DFT results

STe$_2$ (#69)
functional: vdW-DF3-opt2
incompressibility: 52 GPa

Mn2InGe (P4/mmm)
functional: r2SCAN meta-GGA
remark: doubtful: it relaxed to a cell whose proportions differ from the given one's by over 8%
incompressibility: 48 GPa

Ni$_8$V (#139)
functional: MACE-MPA-0 (machine-learned potential)
incompressibility: 212 GPa

Y3ZnCu2 (P4/mmm)
functional: HSE06 hybrid DFT
incompressibility: 65 GPa

MgHgTe2 (P3m1)
functional: DFT (PBEsol)
incompressibility: 39 GPa

Zn$_2$CdBeS$_4$ (#160)
functional: MACE-MPA-0 (machine-learned potential)
incompressibility: 67 GPa

ZrZn$_6$O$_8$ (#225)
functional: MACE-MPA-0 (machine-learned potential)
incompressibility: 135 GPa

Cs2SiCl5I (I4mm)
functional: N12
incompressibility: 8 GPa